First-principles data

Compound  Case  Functional  Remark  Zn 2p ΔBE (initial-state part, ref. mean BE inside a-InGaZn4O7 without the defect) [eV]  Screening contribution to the Zn 2p binding-energy shift with respect to the average inside the a-InGaZn4O7 without the defect [eV]
amorphous InGaZn4O7 capped with amorphous Al2O3  Zn atom (bonded to 4 O at 1.90 to 2.16 Å and 1 Zn at 2.69 Å; 4.4 Å from the defect's centre; 4.4 Å into the amorphous InGaZn4O7 from the interface) at C on O's site with added H (charge +4; spin moment 1 μB; 1.6 Å into the amorphous InGaZn4O7 from the interface) in a stack  PBEsol ΔSCF on HSE06 geometries  atoms' shifts narrowly missed their lab check; one small model of the interface; includes a wider rearrangement of the stack; a lower structure may be missing  1.07  -0.18